formula  space group  case  method  remark  result
Ru2RhNi2Al5  P4mm  (110) face, thickness t = 8.4 Å  DFT (r2SCAN)  -  density of electronic states g(E) within roughly 0.2 eV on either side of the Fermi level 0.529 states/eV per atom
In2TeSe  P-3m1  sheet, 1 layer  rev-vdW-DF2  doubtful  IP 5.5 eV
L21 Co2FeSi  -  cadmium-for-iron substitution, 1 of 8 replaced  hybrid DFT (HSE06)  -  density of electronic states g(E) within roughly 0.4 eV on either side of the Fermi level 0.150 states/eV per atom; DOS spin polarization near EF 56.77 %; total spin moment per cell 42 μ_B; maximum local spin moment 3.273 μ_B
ZrAuZn2  F-43m  (110) face, thickness t = 9.1 Å  DFT (r2SCAN)  -  nearest-neighbor distance averaged over all atoms 2.717 Å; film thickness measured between the outermost atomic centers 7.986 Å; shortest interatomic distance 2.685 Å